Simulation summary

Compound	Symmetry	Functional	Result
YLiAu4	R3m	PBEsol	elastic constant C33 164.9 GPa; elastic constant C44 32.49 GPa; Drude plasma energy (mean over directions) 2.762 eV; Drude plasma energy (in the basal plane) 3.134 eV; Drude plasma energy (along c) 1.802 eV; resistivity times mean free path, ρλ (mean over directions) 25.21 10⁻¹⁶ Ω m²
BaSrCa$_{2}$O$_{4}$	No. 123	r2SCAN+D3(BJ)-ATM	mean electron effective mass 0.55 electron masses
Mg$_{2}$AuIn	No. 65	LDA	formation energy -0.3 eV per atom
Ge$_{3}$InGaTe$_{6}$	No. 160	r2SCAN+rVV10	volume 28 Å³ per atom